DFT results

At the r²SCAN level, AlPt2Mg (space group I4/mmm) shows a ρph(300 K) in the ab plane of 5.436 μΩ cm, a phonon-limited resistivity along the c axis at 300 K of 3.127 μΩ cm, an electron-phonon coupling strength λ of 0.232 and an electronic mean free path ℓ at 300 K of 35.71 nm. According to r²SCAN, W2MoGeC4 (space group P3m1) has a lowest optical-branch frequency at the BZ center (negative for an imaginary mode) of 56.78 cm-1. At the SevenNet-l3i5 (machine-learned potential) level, Zn4AgPtLa2 (space group Amm2) shows an E_f of -0.54 eV/atom. At the r²SCAN level, Ti2NiAl3 (space group P3m1) shows a mass density of 4.259 g/cm^3, a mean NN distance of 2.637 Å, an a of 2.862 Å, a lattice parameter c of 12.94 Å and an average distance from the Ni site to its 12 nearest neighbors of 2.669 Å. At the PET-MAD-S 1.6 (machine-learned potential) level, AgNa3Cl3Br (space group Pm-3m) shows a mixing energy relative to Na4Cl3Br and Ag4Cl3Br in the Pm-3m structure of 3.268 meV per atom, a polycrystalline Poisson's ratio ν (Hill average) of 0.304, a longitudinal sound speed in the polycrystalline material of 3.940 km s⁻¹, a polycrystalline shear wave velocity of 2.089 km s⁻¹ and an elastic-constant Debye temperature TD of 244.8 K. At the PBEsol level, AlInBaTe4 (space group P4/nbm) shows a direction-averaged hole mass mh (harmonic mean) of 0.735 m₀, a Voigt–Reuss–Hill shear modulus of 12.47 GPa, a Young's modulus (Voigt–Reuss–Hill average) of 31.64 GPa, a single-crystal elastic constant C11 of 36.64 GPa and a single-crystal elastic constant C12 of 14.43 GPa. At the HSE06 level, NiK2F2Br2 (space group C2/m) (remark: without LO-TO splitting) shows a highest-frequency Γ mode without LO–TO splitting of 460 cm-1. According to r²SCAN, HgInAt4 (space group I-4) has a mass density of 6.690 g/cm^3, a mean NN distance of 2.952 Å, an a of 6.569 Å, a lattice parameter c of 13.29 Å and an average distance from the Hg site to its 4 nearest neighbors of 2.926 Å. According to WC, ordered K0.5Na0.5TaO3 (space group Fm-3m) has an average electron effective mass of 0.39 m₀. At the LDA level, Pt3Zr3Ge2C (space group I-4m2) shows a volume per atom of 18.0 Å3/atom. At the PET-OMat-S (machine-learned potential) level, Ag2LaSrAs2 (space group P-3m1) shows a lowest optical-branch frequency at the BZ center (negative for an imaginary mode) of 46.46 cm-1. According to HLE17, ZnSeF (space group C2) has a computed bandgap of 2.32 eV. According to PBEsol, RbMgSb (space group P4/nmm) has a computed minimum direct energy gap of 1.145 eV. At the r2SCAN+D4 level, ZnCd2O3 (space group Cc) (under 10 GPa pressure) shows a volume per atom of 11.3 Å3/atom. According to PBEsol, ordered Cs1.5K0.5PtH2 (space group P-4m2) (remark: without LO-TO splitting) has a highest-frequency Γ mode without LO–TO splitting of 2006 cm-1. At the OFR2 level, Na2LaBiTe4 (space group P2/m) shows an average electron effective mass of 0.26 m₀. According to r²SCAN, Cd2YBiO6 (space group R3) has an average electron effective mass of 0.29 m₀. According to optB88-vdW, RhIr2W (space group Cmcm) has a computed bandgap of 0.00 eV. At the HSE06 level, CuHg2GaTe2SeS (space group P1) shows a computed bandgap of 0.68 eV. According to PBEsol, NbZrCO (space group P4/mmm) has a volume per atom of 11.4 Å3/atom. According to HISS, SnIn2Ni2Sb (space group P-4m2) has a volume per atom of 19.5 Å3/atom. According to r²SCAN, VBa3Se5 (space group I4/mcm) has a lowest optical-branch frequency at the BZ center (negative for an imaginary mode) of 40.79 cm-1. At the SevenNet-l3i5 (machine-learned potential) level, Mo7Ti (space group P4/mmm) shows a lowest optical-branch frequency at the BZ center (negative for an imaginary mode) of 89.08 cm-1. At the optB88-vdW level, IrLiCs2Cl6 (space group Fm-3m) shows a direction-averaged hole mass mh (harmonic mean) of 2.405 m₀.